Q: What does LDA give for hexagonal ReSSe in P$\bar{6}$m2?
A: The volume per atom is 17 Å^3/atom.